Calculated properties

Formula, Case, Method, ²⁷Al nuclear quadrupole coupling constant (NQCC) [MHz], Voronoi atomic spin population ρ [electrons]
2H-aluminum nitride, "Ag_Al defect, charge +1, spin 3/2, about C3v symmetry, nucleus: Al with 4 N at 1.87 to 1.89 Å, 3.17 Å from the atom with the most spin, mean of 6 alike", PBEsol on HSE06 geometries, -2.82, 0.007